According to GGA-PBEsol, a foreign Ru atom on the (111) crystal face of copper (Fm-3m) (non-reconstructed (557) vicinal, terraces 12.4 Å across bounded by close-packed type-A steps (square-faceted risers), Ru line density 1 per 7.6 Å of step) (remark: not checked against measurements) has a step binding energy (most stable step site vs. most stable terrace site, positive if the step is favored) of 0.12 eV, a change in step line energy upon Ru segregation from the terrace to the step edge of -16 meV/Å, a log₁₀(θ_step/θ_terrace) for the most favorable step and terrace sites in the dilute Boltzmann limit at 25 °C of 2.0, a log₁₀(θ_step/θ_terrace) for the most favorable step and terrace sites in the dilute Boltzmann limit at 200 °C of 1.3 and a log₁₀(θ_step/θ_terrace) for the most favorable step and terrace sites in the dilute Boltzmann limit at 400 °C of 0.9.